Simulation summary

Q: What does PET-OMAD-S (machine-learned potential) give for In2GaAlP4 [P-4m2]?
A: The G_H is 34.03 GPa, the Young's modulus (Voigt–Reuss–Hill average) is 88.22 GPa, the elastic modulus C11 is 126.2 GPa, the elastic modulus C12 is 33.13 GPa, the elastic modulus C13 is 56.73 GPa and the elastic modulus C33 is 103.5 GPa.

Q: What does r²SCAN give for Zr4Sc2C3 [C2/m]?
A: The average distance between Sc and its 3 nearest neighbours is 2.319 Å and the average distance between Zr and its 3 nearest neighbours is 2.283 Å.

Task: estimate the rev-vdW-DF2 result for Sn2Si2Ge [#160].
Answer: volume 26.9 Å3/atom

Q: What does SCAN+rVV10 give for LaBiO2Se [#107]?
A: The reciprocal of the direction-averaged inverse hole effective mass is 1.123 m₀.

Q: What does GGA-PBEsol give for YSc2InN4 [P4mm] (+1.5% biaxial strain in the (001) plane)?
A: The E_strained − E_unstrained is 5.607 meV per atom and the ⟨σ_∥⟩ (tension positive) is 4.888 GPa.

Task: estimate the r²SCAN+SOC result for WMo3 [Immm].
Answer: volume 15.7 Å3/atom

Task: estimate the SevenNet-0 (machine-learned potential) result for ZrNbAlC [#187].
Answer: θ_D from the mean sound velocity 388.1 K

Task: estimate the r²SCAN result for ZnSiO3 [#221].
Answer: E_f -1.94 eV/atom
In the lab, ZnSiO3 (phase not stated) shows a formation enthalpy of -1260 kJ/mol (298 K).

Q: What does HSE give for MgSn2S2Se [#139] (lattice fixed to that of MgPb2S2Se)?
A: The calculated E_g (direct) is 1.163 eV and the median photon energy hν for optical transitions is 3.740 eV.

Task: estimate the r²SCAN result for Al3B2P3As2 [R3m].
Answer: minimum optical phonon frequency ω_min at the Γ point (imaginary modes negative) 70.00 cm^-1

Q: What does HSE give for Cd2ZnTe3 [#36]?
A: The calculated electronic band gap is 1.69 eV.

Task: estimate the GGA-PBEsol result for NiSn2 [#225].
Answer: minimum optical phonon frequency ω_min at the Γ point (imaginary modes negative) 146.9 cm^-1, electron-phonon coupling parameter 0.269 and mean free path of electrons at room temperature 14.39 nm

Task: estimate the PET-OMat-S (machine-learned potential) result for Ir2As2TeSe [#4].
Answer: bulk modulus B 141 GPa

Q: What does GGA-PBEsol give for Ba2AlAu [#38]?
A: The density of electronic states g(E) within roughly 0.2 eV on either side of the Fermi level is 0.764 states/eV per atom, the average band velocity magnitude at E_F is 3.023 10⁵ m/s, the G_H is 7.15 GPa, the Young's modulus (Voigt–Reuss–Hill average) is 19.84 GPa, the isotropically averaged Drude plasma energy is 2.465 eV and the direction-averaged ρλ is 26.98 10⁻¹⁶ Ω m².

Q: What does GGA-PBEsol give for Ni5InP [#123]?
A: The minimum optical phonon frequency ω_min at the Γ point (imaginary modes negative) is 129.8 cm^-1, the phonon-limited in-plane resistivity ρ_ab at room temperature is 13.52 μΩ-cm, the ρ_c (phonon-limited, 300 K) is 8.667 μΩ-cm, the electron-phonon coupling parameter is 0.090 and the mean free path of electrons at room temperature is 23.86 nm.

Q: What does LC-ωPBE give for VSi2I6 [#12]?
A: The calculated electronic band gap is 5.80 eV.

Task: estimate the r²SCAN+D4 result for LaBiAl2O6 [#146] (remark: doubtful).
Answer: m_e* 0.41 m₀

Q: What does r²SCAN give for CoNiAg [#107]?
A: The a is 2.662 Å, the unit-cell edge length c is 10.98 Å, the density is 9.622 g/cc and the mean NN distance is 2.477 Å.

Task: estimate the LDA (VWN) result for MgCdSSe [P3m1] (at 8 GPa).
Answer: calculated E_g (direct) 1.447 eV

Task: estimate the GGA-PBEsol result for Pt3Ni2Au [#123].
Answer: transverse acoustic velocity v_T in polycrystalline form 2.053 km/s and θ_D from the mean sound velocity 286.1 K

Task: estimate the r²SCAN+D3(BJ) result for HfVSe4 [#10].
Answer: density 6.671 g/cc, mean NN distance 2.559 Å, a 6.075 Å, cell length b 3.586 Å, unit-cell edge length c 6.232 Å and angle β between the conventional lattice vectors a and c 90.18 °

Task: estimate the GGA-PBEsol result for Ir2RhAl3 [#65] (remark: doubtful: the average over energy may be far from the value at the Fermi level itself, and can even change the other way).
Answer: density of electronic states g(E) within roughly 0.2 eV on either side of the Fermi level 0.330 states/eV per atom

Q: What does r²SCAN give for CaLaIrCu [#38]?
A: The density is 7.673 g/cc, the mean NN distance is 2.795 Å, the a is 4.121 Å, the cell length b is 4.090 Å, the unit-cell edge length c is 11.16 Å and the avg. NN distance at the Cu site (2 neighbors) is 2.583 Å.

Task: estimate the PET-OMat-S (machine-learned potential) result for YTaN2 [#194].
Answer: E_f -1.52 eV/atom